Computed values

crystal	space group	system	theory	remark	electron affinity [eV]	measured
AlBN₂	-	Zn incorporated on the B sublattice in a sheet, substitution level 1/8	HSE06	-	5.5	-
CdHgSTe (11-20) surface	R3m	6.6 Å thick layer	LDA	-	4.5	-
clinopyroxene magnesium metagermanate (001) surface	C2/c	10.2 Å thick layer	PBE	-	3.8	-
2H-zinc selenide (10-10) surface	-	10.5 Å thick layer	PBEsol	-	4.1	ZnSe (F-43m): electron affinity = 4.09 eV (approximate value)
GaAl3O6	R-3	(11-20) surface, 9.7 Å film	PBE0@PBE	-	3.5	-
rock-salt lithium hydride (110) surface	-	7.0 Å thick layer	PBEsol	-	1.4	-
PbFCl-type SrFCl (100) surface	-	8.3 Å thick layer	r2SCAN+D3(BJ)-ATM+SOC	-	1.0	-
wurtzite boron nitride (11-20) surface	-	8.9 Å thick layer	LDA	-	3.2	BN (cubic, F-43m): electron affinity = -0.3 eV
titanium dioxide-II (001) surface	-	4.9 Å thick layer	LDA	-	4.9	TiO2 (phase not stated): electron affinity = 4.1 eV (from conduction band minimum versus vacuum)
ScBiSSeTe	-	two-dimensional crystal	PBEsol	doubtful	5.0	-
β-NaFeO2-type magnesium silicon nitride (100) surface	-	13.2 Å thick layer	PBEsol	-	2.6	-
In₃P₂Sb (100) surface	I-4m2	10.8 Å thick layer	LDA	-	4.4	-
HfZrS₄ (010) surface	P2₁/m	3.8 Å thick layer	PBEsol	-	4.7	-
SnGeSe₄	-	two-dimensional crystal	PBEsol	-	5.5	-
monoclinic zirconia (001) surface	-	10.4 Å thick layer	PBEsol	-	3.5	ZrO2 (phase not stated): electron affinity = 2.5 eV
AlCl3	-	Ge substituting for Al in a sheet, 25% Ge	BLYP	-	6.4	-
In₅NP₂As₂ (11-20) surface	R3m	8.3 Å thick layer	PBE	-	4.4	-
CdAs (010) surface	Pbca	3.9 Å thick layer	PBEsol	-	3.8	-
CuPt-type InAlP₂ (11-20) surface	-	4.0 Å thick layer	PBE	-	3.7	-
InSb₃Se₃Te₃	-	two-dimensional crystal	rev-vdW-DF2	doubtful	4.9	-
SnGeSi₄ (100) surface	Imm2	8.1 Å thick hydrogen-passivated film	revPBE	-	3.5	-
BeZnO₂ (110) surface	I-42d	4.5 Å thick layer	PBEsol	-	3.5	-
rock-salt aluminum nitride (110) surface	-	22.9 Å thick layer	PBEsol	-	3.3	AlN (phase not stated): electron affinity = 1.9 eV (clean surface, approximate)
Al₂AsN (010) surface	Cm	7.1 Å thick layer	r2SCAN	-	3.7	-